formula & symmetry & system & method & cell length a [Å] & c lattice constant [Å] & density [g/cm3] & mean nearest-neighbor separation [Å] & d_min(La–first shell) [Å] & maximum first-shell La–neighbour separation r_max [Å] \\
\hline
LaYO3 & P3m1 & +1% biaxial strain in the (0001) plane & PBEsol & 3.817 & 5.841 & 6.214 & 2.310 & 2.338 & 2.588 \\